Calculations on a Si dangling bond (backed by three Si, a centre of the Pb family) with added Cl near the interface of SiO$_{2}$ on Si$_{0.75}$Ge$_{0.25}$(110) strained to the silicon lattice (1.0 angstroms inside the Si$_{0.75}$Ge$_{0.25}$ from interface 1) with HISS (remark: one site in one model; the site was built around H, so may be tight; a lower structure may be missing; not checked against measurements) yield an energy of reaction for passivation, with the atomic chemical potential fixed by Cl$_{2}$ molecules and E$_{F}$ at the centre of the Si$_{0.75}$Ge$_{0.25}$ band gap (negative if energy is released) of -2.57 eV and a reaction energy of passivation by HCl with 1/2 H$_{2}$ released (negative if exothermic), E$_{F}$ at mid-gap of Si$_{0.75}$Ge$_{0.25}$ of -1.56 eV.

Calculations on a Si dangling bond (backed by two C and one N) with added Cl near the interface of nitrided SiO2 on 4H-SiC(11-20) (0.7 Å into the 4H-SiC from interface 2) with DFT (r2SCAN) (remark: one site in one model; the site was built around H, so may be tight; a lower structure may be missing; not checked against measurements) yield a ΔE$_{pass}$ (molecular Cl$_{2}$ reference, E$_{F}$ at 4H-SiC midgap, negative if exothermic) of -2.74 eV and a reaction energy for defect + HCl → passivated defect + 1/2 H$_{2}$ (negative if exothermic), Fermi level at midgap of 4H-SiC of -1.77 eV.